Calculated properties

Formula  Space group  Case  Functional  Remark  Result
ordered In0.5Ga0.5Se  Cm, #8  -  DFT-LDA  doubtful: it includes the strain energy of another functional's geometry  enthalpy of formation -0.49 eV/atom
Sn5Ge11  Pmm2  Ga substituting for Sn (site 1 of 3), 1 in 10  PET-OMAD-S (machine-learned potential)  -  ΔE_sub -0.09 eV